| Compound | Symmetry | System | Functional | Remark | Result |
|---|---|---|---|---|---|
| HfZrO4 (hafnium zirconate) | Pc, no. 7 | hafnium-site gallium, polar orthorhombic phase, Hf and Zr in alternate (001) planes, charge 0, spin 1/2, about C1 symmetry, nucleus: O with 2 Hf at 2.02 to 2.23 Å and 1 Zr at 2.17 Å, 2.61 Å from the atom with the most spin | PBEsol on HSE06 geometries | a lower, rearranged state exists | isotropic ¹⁷O hyperfine constant A_iso -9.42 MHz; b(¹⁷O) in A∥ = a + 2b -18.9 MHz; e²qQ/h for ¹⁷O 1.74 MHz; spin density integrated over the atom's Voronoi cell 0.120 electrons |
| corundum (aluminum(III) oxide) | - | iron interstitial defect, charge state +2 | HSE06 hybrid DFT | - | Fe-O bond length (6 nearest O atoms) 1.94 angstrom; k_stretch(Fe–O) for the 6 nearest O atoms 11.2 eV/Å²; Fe-Al bond length (2 nearest Al atoms) 2.22 angstrom; k_stretch(Fe–Al) for the 2 nearest Al atoms 9.8 eV/Å² |
| cation–anion co-doped tetragonal HfO2 (P42/nmc) with V on 6.25% of cation sites and N on 3.12% of anion sites | - | zero pressure, one Hf30V2O62N2 SQS | r²SCAN+rVV10 | - | volume/cation 33.02 Å^3 |
| gas-phase reaction [BCl2Br]2 → 2 BCl2Br | - | - | ωB97M-V//PBE0-D3(BJ) | not checked against measurements; the dimer is a loose pair | 298 K dissociation enthalpy 10.0 kJ/mol; Gibbs free energy of reaction at 298 K and 1 bar -35 kJ/mol; Gibbs free energy of reaction at 500 K and 1 bar -70 kJ/mol; Gibbs free energy of reaction at 700 K and 1 bar -106 kJ/mol |
| Si–O cleavage by HF at SiF2-O in the SiF2O(SiH2O) ring (strained-SiO2 cluster model, aqueous) | - | 3 additional explicit water molecules, 1 M etchant, associative mechanism | ωB97M-V/C-PCM//B3LYP-D4 | this method missed its lab check | product-complex free energy at 25 °C, referenced to the free reactants -93.9 kJ/mol |
| Cu substituting for one Mo atom at a depth of 2.1 Å in Mo(110) | - | - | rev-vdW-DF2 | this method missed its lab check on pure metals | E_f(Cu_Mo) with respect to solid Cu and Mo 1.12 eV; segregation energy E_seg with respect to the same type of site at a depth of 4.4 Å (negative if this site is favoured) 0.04 eV |
| OH/H-terminated Si(100)-(2×1) (one of each per dimer, all OH on the same side of the dimer row) | - | O atom (in OH; bonded to H, and to Si of the surface; accepting an H bond from O) of reacted H2O2 (split into 2 × OH (on Si)), coverage = 0.85/nm2 | r²SCAN on r²SCAN+rVV10 geometries | other products may be lower | initial-state Bader charge of O (no core hole) -1.43 e; net Bader charge of the core-ionized oxygen atom, core-hole charge included -0.83 e; number of electrons gained by the adsorbate on core-hole formation from Bader analysis, which overestimates the charge transfer 0.19 |
| pristine (001) facet of C54-type TiSi2 | - | O atom (bonded to C, and to Si and Ti of the surface) of intact adsorbed HCOOH, coverage = 0.64/nm2 | PBEsol ΔSCF on r²SCAN+rVV10 geometries | its lab check passed, but had no case like this; the thin slab distorts; the surface is metastable, as it has a lower form | O 1s core-level binding energy (CLBE, Fermi-level reference, aligned to one measured peak) 532.26 eV |
| amorphous In-Zn oxide (In:Zn = 1:3) | - | O atom (bonded to 1 In and 3 Zn; 3.97 Å from the defect) at interstitial H (charge -1; as H on metal; nearest metals Zn at 1.7 Å, Zn at 1.8 Å, Zn at 2.5 Å, Zn at 2.6 Å and Zn at 3.0 Å) | r2SCAN meta-GGA | such values missed their lab check; a learned potential made the glass; usually not the lowest form at this charge; includes a lasting rearrangement of the glass | nuclear quadrupole coupling constant C_Q of ¹⁷O -2.70 MHz; ηQ 0.47 |
| polar orthorhombic (Pca21) HfO2 with N on 3.12% of the anion sites and compensating vacancies on 1.56% of the O sites | - | (111) film at +2% biaxial strain, Hf32O61N2 cell | r²SCAN+rVV10 | - | mass per unit volume 10.244 g/cc; effective phonon frequency of the polar modes 289 1/cm |
| SiBrCl2 adsorbed on Sc/Si-terminated ScSi(010) (axes c < a < b) | - | - | rev-vdW-DF2 | this method missed its lab check; the program warned about an electronic state; some starts fell apart, so it may be short-lived | ΔEf [HCl(g)/SiH4(g)/HBr(g)/H2(g) reference] -4.85 eV |
| iPrOH adsorbed on bare TiN(111), ending in Ti | - | molecular adsorption, coverage 1.08 nm⁻² | r²SCAN+rVV10 | the slab's magnetism is unchecked; the slab's magnetism is probably much exaggerated; at best metastable, as a reacted form is lower in r2SCAN+rVV10 | shortest interfacial O-Ti bond, adsorbate O to substrate Ti 2.29 angstrom; largest C-O bond length change, adsorbed minus free molecule 0.071 angstrom; largest O-H bond length change, adsorbed minus free molecule 0.020 angstrom; largest change in C-C bond length on adsorption -0.015 angstrom |